| Crystal | Symmetry | Functional | Result |
|---|---|---|---|
| Cs2Ir5O10 | P2_1/m | r²SCAN | ρ_calc 7.89 g/cc; energy above the convex hull of competing phases 55 meV/atom; cohesive energy (E_coh) 4.83 eV/atom; DOS(EF) 0.66 per eV per atom |
| BaSrAlTaO6 | P4/nmm | r²SCAN | bulk modulus B 182 GPa |